Calculated properties

formula & space group & case & lab value & functional & remark & result \\
\hline
(11$\bar{2}$0)-oriented rhombohedral RbWCl$_{6}$ surface & R$\bar{3}$m & 9.5 Å film & - & DFT-PBEsol & - & E$_{vac}$ − E$_{F}$ 5.16 eV \\
orthorhombic Cs$_{3}$RbBr$_{4}$ & Cmmm & Cl substitutional on Br (next to 5 Cs and 1 Rb), 1 in 16 & - & hybrid DFT (HSE06) & - & calculated largest energy gap near the Fermi level 5.398 eV; calculated electronic gap between occupied and empty levels 5.398 eV \\
(110)-oriented tetragonal Mg$_{4}$HfAg$_{5}$ surface & P4/mmm & 9.0 Å film & - & BEEF-vdW & - & E$_{vac}$ − E$_{F}$ 4.12 eV \\
monoclinic MgCd$_{2}$Te$_{3}$ & Cc & Ga substitutional on Cd (site 2 of 2), 1 in 12 & - & DFT-PBEsol & doubtful & substitutional energy 0.94 eV \\
tetragonal scheelite BiVO$_{4}$ & - & - & - & optB88-vdW & doubtful: it includes the strain energy of another functional's geometry & E$_{f}$ -2.23 eV/atom \\
tetragonal Zr$_{2}$TaGe$_{2}$ & P4/mbm & - & - & r2SCAN+SOC & - & N(E) within ~0.2 eV of E$_{F}$ 0.400 states/eV per atom \\
Ta4N5 & I4/m & (100) surface, 3.4 Å film & - & DFT (r2SCAN) & - & mean nearest-neighbour distance 1.999 Å; slab thickness between the outermost nuclei 2.770 Å; minimum interatomic distance 1.887 Å \\
B4 MgSe & - & - & MgSe (zincblende, F-43m): band gap = 4.0 eV & TASK & - & calculated largest energy gap near the Fermi level 5.044 eV; calculated electronic gap between occupied and empty levels 5.044 eV \\
(100)-oriented orthorhombic MgHg$_{2}$S$_{3}$ surface & Cmc2$_{1}$ & 12.3 Å film & - & N12 & doubtful: it includes the strain energy of another functional's geometry & γ$_{surf}$ 0.13 J m⁻² \\
hexagonal HfV$_{6}$P$_{4}$ & P$\bar{6}$m2 & - & - & DFT (r2SCAN) & - & a 7.235 Å; c 3.259 Å \\
Pt2CuGa & I4/mmm & (100) surface, 9.9 Å film & - & DFT (r2SCAN) & - & γ$_{surf}$ 1.79 J m⁻² \\
(010)-oriented monoclinic Y$_{4}$CuIn surface & P2$_{1}$/m & 7.0 Å film & - & DFT (r2SCAN) & - & N(E) within ~0.2 eV of E$_{F}$ 1.113 states/eV per atom \\
ScBr3 & R-3 & sheet, 3 layers & - & rVV10 & - & EA 4.41 eV \\
(110)-oriented cubic LuPo surface & Fm$\bar{3}$m & 8.7 Å film & - & r2SCAN+SOC & - & calculated band gap 0.00 eV \\
(110)-oriented tetragonal W$_{3}$GeSi$_{5}$ surface & I4mm & 6.8 Å film & - & DFT (r2SCAN) & - & E$_{vac}$ − E$_{F}$ 4.32 eV \\
(10$\bar{1}$0)-oriented hexagonal Cu$_{5}$In surface & P$\bar{6}$2m & 11.9 Å film & - & DFT (LDA) & doubtful & N(E) within ~0.2 eV of E$_{F}$ 0.413 states/eV per atom \\